Q: What does HSE06 give for B on S's site in wurtzite CdS in P63mc (with the pure elements as reservoirs) (remark: not checked against measurements)?
A: The formation energy with Fermi level in mid gap is 5.05 eV, the most stable charge with Fermi level in mid gap is 1 e, the formation energy with Fermi level at valence band top (charge +3) is 1.89 eV, the formation energy with Fermi level at valence band top (charge +1) is 3.94 eV and the formation energy with Fermi level at valence band top (charge -1) is 7.75 eV.

Q: What does PBEsol give for monoclinic (P21/c) Hf0.5Zr0.5O2 with W on 12.5% of the cation sites and compensating vacancies on 6.25% of the cation sites (stress-free, one quasi-random Zr14Hf12W4O64 cell)?
A: The mean static permittivity (at fixed strain) is 20.1, the lowest principal static permittivity (at fixed strain) is 17.6, the middle principal static permittivity (at fixed strain) is 20.7 and the highest principal static permittivity (at fixed strain) is 22.0.

Q: What does ωB97M(2) with measured sublimation enthalpies and rev-vdW-DF2's formation energy of the solid give for the reaction 3 Al(C2H5)3(g) + RhF6(g) → RhAl(s) + 2 AlF3(g) + 9 C2H4(g) + 9/2 H2(g) (remark: the same calculation in ωB97M-V missed its lab check)?
A: The reaction enthalpy at 298 K is -12.00 eV.

Task: estimate the optB88-vdW//rev-vdW-DF2 result for the reaction 3/2 RuSi(s) + Ru(tmm)(CO)3(g) → 3/2 SiO2(s) + 5/2 Ru(s) + 11/2 C(s) + 3/2 CH4(g) (tmm: trimethylenemethane) (remark: this method missed its lab check, putting depositions too far uphill).
Answer: electronic reaction energy -9.39 eV, reaction free energy with each gas at 1 bar (200 °C) -8.90 eV, reaction free energy with each gas at 1 bar (300 °C) -8.80 eV and reaction free energy with each gas at 1 bar (400 °C) -8.70 eV

Q: What does scalar-relativistic r2SCAN give for the isolated neutral Be–Ru diatomic system (lowest unrestricted SCF solution located)?
A: The expectation value of S² (1.5 Å apart) is 2.22, the expectation value of S² (1.6 Å apart) is 2.31 and the expectation value of S² (1.8 Å apart) is 2.50.

Q: What does r2SCAN+rVV10 give for ZrCl4 adsorbed on a free monolayer of MoS2 (coverage 0.72 per nm², intact)?
A: The shortest nonbonded distance from adsorbate Zr to surface S is 3.86 Å and the largest change in Zr-Cl bond length on adsorption is -0.004 Å.

Task: estimate the ωB97M-V/C-PCM//B3LYP-D4 result for the splitting of SiF3-OSiH3 (model cluster for SiO2) at its Si–O bond by the OH⁻ anion together with the N(CH3)4⁺ cation in aqueous medium (1 M pre-complexed etchant, +3 explicit H2O, associative route) (remark: this method missed its lab check; the change with temperature is unreliable).
Answer: log10 of the Eyring rate per bond in s⁻¹ (80 °C, 1 mol/L of preassociated etchant) 2.0

Q: What does r2SCAN+rVV10 with HSE06 band edges give for Co_i in h-BN (best-case growth conditions for incorporation, μ_Co = 0 eV with the elemental standard state as zero) (remark: a lower state may be missing; an unsure finite-size correction; not checked against measurements)?
A: The formation energy with Fermi level at valence band top (charge +2) is 0.15 eV.

Task: estimate the LAK on r2SCAN geometries result for an O atom (bonded to 2 Ga and 1 Zn; 3.25 Å from the defect) at an O vacancy (charge 0; the missing O was bonded to 1 Ga and 3 Zn; nearest metals Ga at 1.6 Å, Zn at 1.8 Å, Zn at 2.5 Å, Zn at 2.7 Å and Ga at 3.6 Å) in gallium zinc oxide (amorphous, 1 Ga per 1 Zn) (remark: such values missed their lab check; a learned potential made the glass; the sign means little, as η is near 1).
Answer: quadrupole coupling C_Q of ¹⁷O -4.31 MHz

Task: estimate the ωB97M-V//ωB97X-D3(BJ) result for e + Ni(PH3) → PH3+ + Ni- + e (ion-pair production, gas phase) (remark: not checked against measurements; unsure, as CCSD(T) disagrees; the double hybrid and the other functionals disagree).
Answer: thermochemical threshold energy at 0 K 9.54 eV

Q: What does PBEsol on r2SCAN geometries give for Co_Si in WSi2 in I4/mmm (remark: not checked against measurements; may not be converged with the cell's size; the lone guest isn't fully relaxed)?
A: The solution energy (against bulk Co and bulk Si) is 2.06 eV.

Q: What does r2SCAN+rVV10 give for P21/c HfO2 co-doped with 3.12% Ta on the cation sublattice and 1.56% N on the anion sublattice (fully relaxed, single Hf31TaO63N SQS)?
A: The mean Bader charge of Ta is 2.95 e, the mean Bader charge of Hf is 2.72 e, the mean Bader charge of O is -1.36 e and the mean Bader charge of N is -1.68 e.